Calculated properties

r2SCAN+rVV10 run on TiTaN (P3m1), (0001) surface finished: γ_surf = 3.30 J m⁻²
r2SCAN run on (110) Ag2AsCuSe4 surface (I-4, #82) finished: γ_surf = 0.33 J m⁻²
r2SCAN run on Ag4As2O5 (Pnna), (101) surface finished: γ_surf = 0.03 J m⁻²
r2SCAN+rVV10 run on CrSi8As7S8 (P1), (01-1) surface (remark: may be polar) finished: γ_surf = 0.35 J m⁻²